First-principles data

## NiAl3 (nickel trialuminide) in Pnma, #62, cementite-type structure, axes c < a < b, in shear on (110) along [001], other stresses relaxed
DFT (r2SCAN) results
bond length d of the most stretched Al–Al pair at a shear strain of 12.2%: 3.051 Å
bond length d of the most stretched Al–Al pair at a shear strain of 13.1%: 3.132 Å

## AuAl2 in Fm-3m, fluorite-type structure, in shear on (001) along [110], other stresses relaxed
DFT (r2SCAN) results
bond length d of the most stretched Al–Al pair at a shear strain of 0%: 3.003 Å
bond length d of the most stretched Al–Al pair at a shear strain of 1.4%: 3.022 Å
bond length d of the most stretched Al–Al pair at a shear strain of 3.5%: 3.054 Å
bond length d of the most stretched Al–Al pair at a shear strain of 7%: 3.106 Å
bond length d of the most stretched Al–Al pair at a shear strain of 10.5%: 3.157 Å